Calculated properties

a single Zn adatom on one layer of pseudomorphic Zn on Cu(111)
functional: r²SCAN+rVV10
remark: the added element's arrangement is assumed
d<sub>TS</sub>(ad–Zn), shortest, lowest-barrier hop: 2.50 Å
saddle-point height over the outermost atom of the clean surface, lowest-energy hopping path: 1.96 Å
q<sub>Bader</sub>(TS), lowest-barrier hop: 0.10 e
unsigned Hirshfeld spin moment of the adatom in the transition state for the easiest hop: 0.00 Bohr magnetons